Relaxed structures from a DFT study of trifluoroacetylacetone (enol) adsorbed on bare monoclinic HfO2(-111)

They can include metastable forms and reference structures, such as a clean host or a free molecule. Learned potentials proposed many of the starting structures, and made any amorphous part.

A slab (C5F3H5Hf36O74), relaxed in r2SCAN+rVV10 with the first 36 atoms held:
123
Lattice="11.8704 0 0 -4.9449 11.0328 0 0 0 30" pbc="T T F"
O 7.925 3.174 5
O 2.319 6.852 5
O -3.286 10.529 5
O 10.59 0.415 5.448
O 4.985 4.093 5.448
O -0.62 7.771 5.448
O 4.385 0.5 5.553
O -1.22 4.177 5.553
O 5.045 7.855 5.553
O 8.164 0.628 5.949
Hf 9.442 2.306 5.904
O 2.559 4.306 5.949
Hf 3.837 5.984 5.904
O -3.046 7.983 5.949
Hf -1.768 9.662 5.904
O 1.771 1.988 6.135
O 8.036 5.665 6.135
O 2.431 9.343 6.135
Hf 3.791 2.556 6.16
Hf -1.815 6.234 6.16
Hf 4.451 9.911 6.16
Hf 6.25 0.095 6.445
Hf 0.579 0.316 6.425
Hf 0.645 3.773 6.445
Hf 6.844 3.994 6.425
Hf 6.91 7.45 6.445
Hf 1.239 7.671 6.425
O 5.826 2.099 6.943
O 0.221 5.776 6.943
O 6.486 9.454 6.943
O -0.571 2.208 7.154
O 5.695 5.886 7.154
O 0.089 9.564 7.154
O 8.513 3.061 7.492
O 2.908 6.738 7.492
O -2.697 10.416 7.492
O 3.727 2.878 8.119
O -1.869 6.565 8.135
O 4.395 10.257 8.132
O 6.633 0.16 8.501
O 1.023 3.864 8.489
O 7.302 7.531 8.502
O 0.228 0.263 8.728
O 6.493 3.946 8.727
O 0.893 7.627 8.735
Hf 5.506 2.022 9.04
Hf -0.127 5.698 9.035
Hf 6.14 9.385 9.029
O -1.395 4.109 9.221
O 4.88 7.786 9.19
O 4.229 0.423 9.254
Hf -0.279 2.245 9.269
Hf 5.986 5.915 9.275
Hf 0.366 9.596 9.306
Hf 8.524 3.511 9.524
Hf 2.942 7.202 9.466
Hf -2.673 10.892 9.488
O 9.664 1.672 9.579
O 4.034 5.362 9.553
O -1.58 9.025 9.56
Hf 2.762 3.762 9.718
Hf -2.837 7.425 9.747
Hf 8.371 0.118 9.754
O 1.765 1.835 10.032
O 2.448 9.19 10.05
O 8.034 5.497 10.059
O 7.232 1.917 10.253
O 1.618 5.604 10.272
O -3.985 9.281 10.28
O 4.5 2.946 10.579
O 5.176 10.239 10.639
O -1.07 6.583 10.652
O -0.23 2.759 11.271
O 6.011 6.393 11.285
O 0.389 9.91 11.361
O 3.225 7.257 11.591
O -2.351 10.936 11.625
O 8.792 3.533 11.679
O 2.431 3.685 11.814
O -3.181 7.339 11.83
O 3.077 11.022 11.845
Hf 2.187 9.045 12.203
Hf 1.395 1.804 12.348
Hf 7.683 5.422 12.341
Hf 2.005 5.681 12.329
Hf -3.6 9.338 12.325
O 5.558 1.393 12.478
Hf 7.584 1.967 12.498
Hf 4.454 3.209 12.548
O 0.25 0.104 12.59
O 6.431 3.774 12.596
Hf -1.124 6.905 12.623
Hf 5.153 10.578 12.605
O 0.924 7.482 12.697
O 0.103 5.158 12.828
Hf -0.638 10.878 12.845
Hf -1.194 3.465 12.854
Hf 5.105 7.123 12.891
O 6.39 8.817 12.882
O 9.638 1.536 13.116
O 3.863 5.301 13.209
O -1.733 8.951 13.194
O 3.242 1.709 13.346
O -2.321 5.362 13.314
O 3.948 9.007 13.303
O 0.334 2.611 13.777
O 6.609 6.245 13.781
O 1.177 10.004 13.81
O 7.26 1.803 14.502
C 1.014 10.215 15.156
O -0.317 10.893 15.152
F -0.264 8.175 15.356
H 4.7 0.695 15.632
C 7.593 1.098 15.555
F 1.865 8.079 15.736
H 9.585 1.774 15.809
C 0.775 8.855 15.867
C 2.066 10.951 15.902
C 8.668 1.707 16.402
H 8.381 2.727 16.672
H 2.402 10.487 16.818
F 0.533 9.015 17.174
H 8.866 1.133 17.305

A slab (C5F3H5Hf36O74), relaxed in r2SCAN+rVV10 with the first 36 atoms held:
123
Lattice="11.8704 0 0 -4.9449 11.0328 0 0 0 30" pbc="T T F"
O 7.925 3.174 5
O 2.319 6.852 5
O -3.286 10.529 5
O 10.59 0.415 5.448
O 4.985 4.093 5.448
O -0.62 7.771 5.448
O 4.385 0.5 5.553
O -1.22 4.177 5.553
O 5.045 7.855 5.553
O 8.164 0.628 5.949
Hf 9.442 2.306 5.904
O 2.559 4.306 5.949
Hf 3.837 5.984 5.904
O -3.046 7.983 5.949
Hf -1.768 9.662 5.904
O 1.771 1.988 6.135
O 8.036 5.665 6.135
O 2.431 9.343 6.135
Hf 3.791 2.556 6.16
Hf -1.815 6.234 6.16
Hf 4.451 9.911 6.16
Hf 6.25 0.095 6.445
Hf 0.579 0.316 6.425
Hf 0.645 3.773 6.445
Hf 6.844 3.994 6.425
Hf 6.91 7.45 6.445
Hf 1.239 7.671 6.425
O 5.826 2.099 6.943
O 0.221 5.776 6.943
O 6.486 9.454 6.943
O -0.571 2.208 7.154
O 5.695 5.886 7.154
O 0.089 9.564 7.154
O 8.513 3.061 7.492
O 2.908 6.738 7.492
O -2.697 10.416 7.492
O 3.724 2.874 8.138
O -1.867 6.557 8.131
O 4.394 10.248 8.127
O 6.626 0.168 8.508
O 1.035 3.862 8.498
O 7.298 7.527 8.496
O 0.226 0.265 8.729
O 6.494 3.943 8.73
O 0.894 7.62 8.731
Hf -0.112 5.694 9.032
Hf 6.142 9.377 9.029
Hf 5.473 2.038 9.068
O -1.393 4.113 9.205
O 4.879 7.784 9.195
O 4.223 0.422 9.275
Hf -0.278 2.251 9.268
Hf 5.982 5.911 9.274
Hf 0.364 9.59 9.294
Hf 8.536 3.525 9.505
Hf 2.94 7.198 9.471
O -1.589 9.023 9.531
Hf -2.685 10.886 9.488
O 9.657 1.67 9.566
O 4.033 5.362 9.553
Hf 8.375 0.101 9.73
Hf -2.837 7.428 9.733
Hf 2.788 3.752 9.777
O 2.443 9.186 10.046
O 1.751 1.836 10.059
O 8.033 5.502 10.053
O 7.24 1.92 10.266
O 1.622 5.602 10.291
O -4.001 9.267 10.274
O 4.512 2.946 10.646
O -1.059 6.596 10.639
O 5.171 10.236 10.636
O -0.274 2.759 11.272
O 6 6.38 11.285
O 0.365 9.852 11.344
O 8.808 3.537 11.644
O 3.21 7.271 11.602
O -2.394 10.878 11.593
O -3.18 7.351 11.815
O 3.071 11.009 11.815
O 2.432 3.693 11.873
Hf 2.159 9.062 12.221
Hf 1.357 1.8 12.332
Hf 7.681 5.426 12.327
Hf -3.621 9.325 12.328
Hf 7.577 1.968 12.374
Hf 2.007 5.688 12.351
O 5.589 1.373 12.491
O 0.215 0.103 12.593
O 6.479 3.75 12.611
Hf -1.121 6.915 12.605
Hf 5.127 10.581 12.602
Hf 4.459 3.191 12.728
O 0.095 5.16 12.82
O 0.924 7.491 12.774
Hf -0.667 10.851 12.804
Hf -1.214 3.485 12.864
Hf 5.094 7.12 12.89
O 6.358 8.823 12.869
O 9.519 1.547 13.168
O 3.859 5.336 13.244
O -1.742 8.945 13.229
O 3.185 1.635 13.259
O -2.316 5.39 13.273
O 3.926 9.029 13.329
O 0.296 2.607 13.772
O 6.619 6.262 13.762
O 1.169 10.1 13.788
O 5.135 2.728 14.84
O 4.618 0.181 14.982
C 6.875 1.099 15.02
F 8.297 3.725 14.987
C 1.095 10.856 14.957
H 4.522 1.169 15.058
C 6.337 2.354 15.151
H 7.874 0.958 15.421
C 7.233 3.42 15.797
F 6.584 4.536 16.054
H 0.726 9.123 16.134
H 2.429 9.631 16.09
C 1.397 9.981 16.156
F 7.773 2.973 16.946
H 1.261 10.532 17.086

A slab (C5F3H5Hf36O74), relaxed in r2SCAN+rVV10 with the first 36 atoms held:
123
Lattice="11.8704 0 0 -4.9449 11.0328 0 0 0 30" pbc="T T F"
O 7.925 3.174 5
O 2.319 6.852 5
O -3.286 10.529 5
O 10.59 0.415 5.448
O 4.985 4.093 5.448
O -0.62 7.771 5.448
O 4.385 0.5 5.553
O -1.22 4.177 5.553
O 5.045 7.855 5.553
O 8.164 0.628 5.949
Hf 9.442 2.306 5.904
O 2.559 4.306 5.949
Hf 3.837 5.984 5.904
O -3.046 7.983 5.949
Hf -1.768 9.662 5.904
O 1.771 1.988 6.135
O 8.036 5.665 6.135
O 2.431 9.343 6.135
Hf 3.791 2.556 6.16
Hf -1.815 6.234 6.16
Hf 4.451 9.911 6.16
Hf 6.25 0.095 6.445
Hf 0.579 0.316 6.425
Hf 0.645 3.773 6.445
Hf 6.844 3.994 6.425
Hf 6.91 7.45 6.445
Hf 1.239 7.671 6.425
O 5.826 2.099 6.943
O 0.221 5.776 6.943
O 6.486 9.454 6.943
O -0.571 2.208 7.154
O 5.695 5.886 7.154
O 0.089 9.564 7.154
O 8.513 3.061 7.492
O 2.908 6.738 7.492
O -2.697 10.416 7.492
O 3.741 2.916 8.121
O -1.868 6.577 8.129
O 4.397 10.259 8.134
O 6.641 0.174 8.492
O 1.032 3.862 8.494
O 7.299 7.533 8.501
O 0.229 0.264 8.734
O 6.492 3.951 8.734
O 0.886 7.626 8.727
Hf -0.126 5.694 9.027
Hf 6.144 9.388 9.03
Hf 5.495 2.031 9.055
O 4.212 0.43 9.167
O -1.398 4.105 9.191
O 4.874 7.787 9.181
Hf -0.275 2.247 9.27
Hf 5.969 5.925 9.291
Hf 0.381 9.609 9.265
Hf 8.53 3.488 9.491
Hf 2.928 7.236 9.48
Hf -2.664 10.9 9.498
O 9.667 1.665 9.58
O 4.044 5.368 9.612
O -1.561 9.028 9.583
Hf 2.782 3.749 9.739
Hf -2.828 7.455 9.727
Hf 8.36 0.098 9.764
O 1.771 1.836 10.035
O 8.045 5.499 10.037
O 2.418 9.21 10.042
O 7.242 1.908 10.259
O 1.617 5.615 10.261
O -3.987 9.276 10.281
O 4.463 2.85 10.624
O -1.094 6.556 10.64
O 5.173 10.22 10.653
O -0.197 2.785 11.264
O 6.055 6.483 11.32
O 0.407 10.131 11.266
O 8.875 3.567 11.636
O 3.241 7.299 11.597
O -2.364 10.925 11.619
O 2.433 3.701 11.839
O -3.185 7.342 11.818
O 8.028 0.036 11.862
O 6.459 3.838 12.182
Hf 7.776 5.369 12.162
Hf 1.45 1.782 12.33
Hf 1.974 5.708 12.291
Hf 2.053 9.195 12.335
Hf -3.595 9.342 12.335
Hf 7.635 2.028 12.471
O 0.248 0.088 12.602
Hf 4.472 3.295 12.633
Hf -1.141 6.926 12.606
O 0.873 7.507 12.56
Hf 5.16 10.588 12.61
O 5.675 1.527 12.799
Hf 4.956 7.197 12.828
Hf -1.133 3.466 12.863
O 0.108 5.188 12.903
Hf -0.525 10.898 12.851
O 6.402 8.752 12.961
O 9.669 1.544 13.087
O 3.83 5.375 13.14
O -1.742 8.942 13.216
O 3.273 1.707 13.322
O -2.337 5.37 13.279
O 3.929 9.046 13.294
O 0.377 2.59 13.768
O 6.491 5.943 13.846
O 0.974 9.993 13.765
O 7.556 2.605 14.506
H 6.133 3.199 14.671
O 5.447 3.943 14.65
C 6.245 5.115 14.951
F 4.63 6.928 15.214
H 10.099 2.657 15.338
C 8.099 3.483 15.361
C 7.508 4.668 15.623
C 5.403 6.002 15.925
C 9.353 3.043 16.042
H 7.999 5.369 16.278
H 9.79 3.84 16.639
H 9.125 2.193 16.691
F 4.566 5.326 16.685
F 6.18 6.756 16.7

A slab (C5F3H5Hf36O74), relaxed in r2SCAN+rVV10 with the first 36 atoms held:
123
Lattice="11.8704 0 0 -4.9449 11.0328 0 0 0 30" pbc="T T F"
O 7.925 3.174 5
O 2.319 6.852 5
O -3.286 10.529 5
O 10.59 0.415 5.448
O 4.985 4.093 5.448
O -0.62 7.771 5.448
O 4.385 0.5 5.553
O -1.22 4.177 5.553
O 5.045 7.855 5.553
O 8.164 0.628 5.949
Hf 9.442 2.306 5.904
O 2.559 4.306 5.949
Hf 3.837 5.984 5.904
O -3.046 7.983 5.949
Hf -1.768 9.662 5.904
O 1.771 1.988 6.135
O 8.036 5.665 6.135
O 2.431 9.343 6.135
Hf 3.791 2.556 6.16
Hf -1.815 6.234 6.16
Hf 4.451 9.911 6.16
Hf 6.25 0.095 6.445
Hf 0.579 0.316 6.425
Hf 0.645 3.773 6.445
Hf 6.844 3.994 6.425
Hf 6.91 7.45 6.445
Hf 1.239 7.671 6.425
O 5.826 2.099 6.943
O 0.221 5.776 6.943
O 6.486 9.454 6.943
O -0.571 2.208 7.154
O 5.695 5.886 7.154
O 0.089 9.564 7.154
O 8.513 3.061 7.492
O 2.908 6.738 7.492
O -2.697 10.416 7.492
O 3.732 2.865 8.128
O -1.869 6.579 8.131
O 4.389 10.251 8.137
O 6.641 0.17 8.509
O 1.025 3.856 8.488
O 7.295 7.537 8.503
O 0.228 0.264 8.731
O 6.495 3.936 8.738
O 0.889 7.628 8.731
Hf 5.507 2.015 9.041
Hf -0.13 5.7 9.031
Hf 6.122 9.395 9.064
O -1.401 4.118 9.198
O 4.875 7.776 9.206
O 4.226 0.426 9.258
Hf -0.283 2.243 9.264
Hf 5.985 5.916 9.264
Hf 0.367 9.603 9.292
Hf 8.528 3.529 9.515
O 4.03 5.348 9.534
Hf 2.934 7.191 9.463
Hf -2.68 10.886 9.491
O 9.653 1.685 9.579
O -1.574 9.029 9.557
Hf 2.764 3.756 9.723
Hf -2.844 7.434 9.745
Hf 8.416 0.091 9.787
O 1.762 1.831 10.043
O 8.035 5.522 10.038
O 2.427 9.185 10.056
O 7.226 1.901 10.306
O 1.601 5.588 10.263
O -3.985 9.278 10.293
O 4.524 2.94 10.611
O -1.073 6.589 10.651
O 5.174 10.231 10.666
O -0.246 2.782 11.251
O 6.003 6.339 11.285
O 0.373 9.943 11.366
O 8.748 3.59 11.634
O 3.186 7.203 11.556
O -2.35 10.911 11.62
O 2.429 3.698 11.811
O -3.171 7.356 11.845
O 3.095 11.002 11.88
Hf 2.18 9.035 12.189
Hf 1.365 1.812 12.332
Hf 1.991 5.676 12.324
Hf -3.617 9.345 12.347
Hf 7.576 1.963 12.423
Hf 7.679 5.427 12.35
O 0.238 0.114 12.601
O 5.582 1.408 12.611
Hf 4.447 3.215 12.578
Hf -1.128 6.914 12.62
O 6.464 3.741 12.747
O 0.907 7.509 12.726
Hf -1.219 3.491 12.836
O 0.088 5.19 12.821
Hf 5.141 10.585 12.794
Hf -0.641 10.866 12.832
Hf 5.088 7.099 12.871
O 6.391 8.81 12.905
O 9.558 1.688 13.09
O 3.857 5.294 13.22
O 3.935 8.886 13.185
O 3.218 1.709 13.278
O -2.329 5.372 13.318
O -1.72 8.982 13.267
O 0.316 2.646 13.751
O 6.607 6.256 13.784
O 1.205 10.057 13.871
O 7.431 0.884 14.531
H 8.404 0.728 14.718
O 4.748 10.752 14.859
C 1.827 10.693 14.951
F 4.515 0.497 15.148
C 2.772 9.837 15.739
C 4.119 9.892 15.659
H 5.635 8.401 15.755
C 5.612 0.066 15.898
C 5.012 8.988 16.439
H 2.316 9.104 16.386
F 0.208 10.068 16.602
F 5.907 1.056 16.719
H 5.699 9.585 17.043
H 4.454 8.314 17.087

A slab (C5F3H5Hf36O74), relaxed in r2SCAN+rVV10 with the first 36 atoms held:
123
Lattice="11.8704 0 0 -4.9449 11.0328 0 0 0 30" pbc="T T F"
O 7.925 3.174 5
O 2.319 6.852 5
O -3.286 10.529 5
O 10.59 0.415 5.448
O 4.985 4.093 5.448
O -0.62 7.771 5.448
O 4.385 0.5 5.553
O -1.22 4.177 5.553
O 5.045 7.855 5.553
O 8.164 0.628 5.949
Hf 9.442 2.306 5.904
O 2.559 4.306 5.949
Hf 3.837 5.984 5.904
O -3.046 7.983 5.949
Hf -1.768 9.662 5.904
O 1.771 1.988 6.135
O 8.036 5.665 6.135
O 2.431 9.343 6.135
Hf 3.791 2.556 6.16
Hf -1.815 6.234 6.16
Hf 4.451 9.911 6.16
Hf 6.25 0.095 6.445
Hf 0.579 0.316 6.425
Hf 0.645 3.773 6.445
Hf 6.844 3.994 6.425
Hf 6.91 7.45 6.445
Hf 1.239 7.671 6.425
O 5.826 2.099 6.943
O 0.221 5.776 6.943
O 6.486 9.454 6.943
O -0.571 2.208 7.154
O 5.695 5.886 7.154
O 0.089 9.564 7.154
O 8.513 3.061 7.492
O 2.908 6.738 7.492
O -2.697 10.416 7.492
O 3.741 2.903 8.119
O -1.87 6.559 8.131
O 4.394 10.264 8.133
O 6.644 0.175 8.498
O 1.023 3.859 8.502
O 7.301 7.539 8.494
O 0.228 0.274 8.736
O 6.488 3.94 8.735
O 0.893 7.625 8.729
Hf 5.504 2.018 9.038
Hf -0.121 5.702 9.035
Hf 6.139 9.39 9.026
O 4.222 0.423 9.175
O -1.39 4.106 9.247
O 4.869 7.792 9.161
Hf -0.297 2.256 9.319
Hf 5.983 5.924 9.264
Hf 0.381 9.598 9.272
Hf 8.523 3.512 9.514
Hf 2.938 7.229 9.498
Hf -2.663 10.882 9.466
O 9.646 1.672 9.579
O 4.052 5.354 9.597
O -1.566 9.028 9.559
Hf 2.775 3.772 9.712
Hf -2.835 7.441 9.734
Hf 8.362 0.096 9.77
O 1.776 1.833 10.029
O 8.031 5.506 10.04
O 2.429 9.198 10.058
O 7.226 1.919 10.289
O 1.62 5.608 10.269
O -3.985 9.288 10.268
O 4.46 2.829 10.608
O -1.071 6.595 10.637
O 5.177 10.239 10.643
O 6.032 6.511 11.245
O 0.402 10.067 11.284
O -0.225 2.674 11.361
O 3.226 7.245 11.617
O -2.361 10.94 11.587
O 8.857 3.554 11.662
O 2.435 3.679 11.806
O -3.172 7.378 11.808
O 8.019 0.019 11.864
Hf 1.504 1.708 12.201
O 6.408 3.841 12.32
Hf 7.658 5.47 12.274
Hf 1.995 5.677 12.32
Hf -3.586 9.356 12.322
Hf 2.09 9.144 12.351
Hf 7.633 2.023 12.457
O 0.277 0.112 12.649
Hf 4.463 3.236 12.56
Hf -1.128 6.917 12.611
Hf 5.159 10.58 12.606
O 0.895 7.466 12.656
O 5.683 1.503 12.83
O 0.083 5.13 12.819
Hf 5.078 7.168 12.85
O 6.399 8.821 12.886
Hf -0.503 10.838 12.871
Hf -1.282 3.511 12.954
O 9.659 1.511 13.101
O 3.861 5.279 13.219
O -2.362 5.41 13.222
O -1.729 8.977 13.216
O 3.262 1.672 13.319
O 3.947 9.031 13.32
O 6.562 6.212 13.749
O 0.504 2.609 13.795
O 1.008 9.977 13.78
O 7.853 2.877 14.412
H 0.61 2.526 14.743
H 5.546 4.427 15.044
O -1.492 3.723 15.093
H 5.533 2.663 15.411
C 7.441 3.611 15.355
F -0.928 6.489 15.522
C 5.98 3.627 15.663
C 9.681 4.496 15.815
C 8.323 4.458 16.059
C -1.357 5.608 16.473
H 5.774 3.876 16.703
H 7.903 5.153 16.77
F -0.26 5.111 17.052
F -2.024 6.319 17.384
